We ran r²SCAN+rVV10 on CaKAt3 (Cmcm, no. 63) and found that its electron occupation of the 3p subshell per potassium atom is 6.0, its K 3p-band center vs. VBM (occupied states) is -13.17 eV, its electron occupation of the 6p subshell per astatine atom is 5.7 and its At 6p-band center vs. VBM (occupied states) is -1.25 eV.

When In2AuLa5 (Pbam, no. 55) is calculated with r2SCAN meta-GGA, the electron occupation of the 5d subshell per lanthanum atom is 2.2, the centre of gravity of the occupied La 5d states with respect to the Fermi energy is -1.45 eV, the electron occupation of the 4f subshell per lanthanum atom is 0.1, the centre of gravity of the occupied La 4f states with respect to the Fermi energy is -1.04 eV, the electron occupation of the 5d subshell per gold atom is 9.5 and the centre of gravity of the occupied Au 5d states with respect to the Fermi energy is -5.03 eV.

We ran r2SCAN meta-GGA on Pd12NbZr3 (P4/mmm, no. 123) and found that its electron occupation of the 4d subshell per zirconium atom is 2.8, its centre of gravity of the occupied Zr 4d states with respect to the Fermi energy is -4.01 eV, its electron occupation of the 4d subshell per niobium atom is 4.0, its centre of gravity of the occupied Nb 4d states with respect to the Fermi energy is -3.20 eV, its electron occupation of the 4d subshell per palladium atom is 9.2 and its centre of gravity of the occupied Pd 4d states with respect to the Fermi energy is -4.08 eV.

We ran r²SCAN+rVV10 on AcNaK2Br6 (P2_1/c, no. 14) and found that its electron occupation of the 3p subshell per potassium atom is 6.0, its K 3p-band center vs. VBM (occupied states) is -11.56 eV, its electron occupation of the 6d subshell per actinium atom is 1.7, its electron occupation of the 5f subshell per actinium atom is 0.4, its Ac 5f-band center vs. VBM (occupied states) is -0.56 eV and its electron occupation of the 4p subshell per bromine atom is 5.5.

When TlCsSeO4 (I-4, no. 82) is calculated with r²SCAN+rVV10, the electron occupation of the 5p subshell per cesium atom is 6.0, the Cs 5p-band center vs. VBM (occupied states) is -6.53 eV, the electron occupation of the 6s subshell per thallium atom is 1.9, the Tl 6s-band center vs. VBM (occupied states) is -2.45 eV, the electron occupation of the 6p subshell per thallium atom is 0.5 and the Tl 6p-band center vs. VBM (occupied states) is -3.09 eV.

When ZnAuAgY (F-43m, no. 216) is calculated with r2SCAN meta-GGA, the electron occupation of the 4d subshell per yttrium atom is 2.5, the centre of gravity of the occupied Y 4d states with respect to the Fermi energy is -2.62 eV, the electron occupation of the 4d subshell per silver atom is 9.8, the centre of gravity of the occupied Ag 4d states with respect to the Fermi energy is -5.26 eV, the electron occupation of the 5d subshell per gold atom is 9.6 and the centre of gravity of the occupied Au 5d states with respect to the Fermi energy is -4.89 eV.

We ran r2SCAN meta-GGA on Nb3ZrC4 (Cmmm, no. 65) and found that its electron occupation of the 4d subshell per zirconium atom is 2.8, its electron occupation of the 4d subshell per niobium atom is 3.8, its electron occupation of the 2p subshell per carbon atom is 3.3 and its centre of gravity of the occupied C 2p states with respect to the Fermi energy is -4.15 eV.

We ran r²SCAN+rVV10 on CdSrK2I6 (R3, no. 146) and found that its electron occupation of the 3p subshell per potassium atom is 6.0, its K 3p-band center vs. VBM (occupied states) is -12.52 eV, its electron occupation of the 4d subshell per cadmium atom is 10, its Cd 4d-band center vs. VBM (occupied states) is -7.53 eV, its electron occupation of the 5p subshell per iodine atom is 5.7 and its I 5p-band center vs. VBM (occupied states) is -0.90 eV.

We ran r²SCAN+U+rVV10 on Rb3Fe2Cl9 (P-3m1) and found that its electron occupation of the 4p subshell per rubidium atom is 6.0, its Rb 4p-band center vs. VBM (occupied states) is -8.49 eV, its electron occupation of the 3d subshell per iron atom is 5.8, its Fe 3d-band center vs. VBM (occupied states) is -5.70 eV, its electron occupation of the 3p subshell per chlorine atom is 5.6 and its Cl 3p-band center vs. VBM (occupied states) is -1.48 eV.

When Rh7La4Sb6 (Im-3m, no. 229) is calculated with r2SCAN meta-GGA, the electron occupation of the 5d subshell per lanthanum atom is 2.2, the centre of gravity of the occupied La 5d states with respect to the Fermi energy is -3.04 eV, the electron occupation of the 4f subshell per lanthanum atom is 0.2, the centre of gravity of the occupied La 4f states with respect to the Fermi energy is -2.37 eV, the electron occupation of the 4d subshell per rhodium atom is 8.4 and the centre of gravity of the occupied Rh 4d states with respect to the Fermi energy is -2.57 eV.

We ran r2SCAN meta-GGA on Al3Pd2Rh (P-3m1, no. 164) and found that its electron occupation of the 4d subshell per rhodium atom is 8.6, its centre of gravity of the occupied Rh 4d states with respect to the Fermi energy is -3.07 eV, its electron occupation of the 4d subshell per palladium atom is 9.3, its centre of gravity of the occupied Pd 4d states with respect to the Fermi energy is -4.28 eV, its electron occupation of the 3p subshell per aluminum atom is 2.1 and its centre of gravity of the occupied Al 3p states with respect to the Fermi energy is -4.49 eV.

When ordered Ba0.5Sr0.5Zn2 (Imm2, no. 44) is calculated with r2SCAN meta-GGA, the electron occupation of the 5p subshell per barium atom is 6.0, the centre of gravity of the occupied Ba 5p states with respect to the Fermi energy is -13.85 eV, the electron occupation of the 3d subshell per zinc atom is 10 and the centre of gravity of the occupied Zn 3d states with respect to the Fermi energy is -7.29 eV.